Calculations on ZrPt₅Cu₂ [I4/mmm, #139] with EAM (force field) (remark: without LO-TO splitting) yield a highest zone-center phonon frequency of 213 cm⁻¹. With PET-OMat-S (machine-learned potential), we obtain for Rh₂ZnCoBi₈ [I4/mmm, #139] (remark: without LO-TO splitting) a highest zone-center phonon frequency of 130 cm⁻¹. With EAM (force field), we obtain for Co2AgNi [P4/mmm] (remark: without LO-TO splitting) a highest zone-center phonon frequency of 259 cm⁻¹. Calculations on Nb6FeSb2 [P-62m] with MACE-MPA-0 (machine-learned potential) (remark: without LO-TO splitting) yield a highest zone-center phonon frequency of 203 cm⁻¹. With GAM, we obtain for FeNiAl₂ [P4/mmm, #123] (remark: without LO-TO splitting) a highest zone-center phonon frequency of 379 cm⁻¹. With PET-OMat-S (machine-learned potential), we obtain for Nb3Cr2 [P4/mmm] (remark: without LO-TO splitting) a highest zone-center phonon frequency of 271 cm⁻¹. Calculations on Ba2Au3Al4As [P-4m2] with PET-MAD-S 1.6 (machine-learned potential) (remark: without LO-TO splitting) yield a highest zone-center phonon frequency of 262 cm⁻¹. With EAM (force field), we obtain for CoAgCuAl [Pmmm] (remark: doubtful: it relaxed to a cell whose proportions differ from the given one's by over 8%; without LO-TO splitting) a highest zone-center phonon frequency of 289 cm⁻¹.